Calculations on amorphous In88Si6Zn6 oxide with r²SCAN+rVV10 (remark: a learned potential made the glass) yield a mean Born charge (In) of 3.25 e, a mean Born charge (O) of -2.11 e, a mean Born charge (Si) of 3.25 e and a mean Born charge (Zn) of 2.15 e.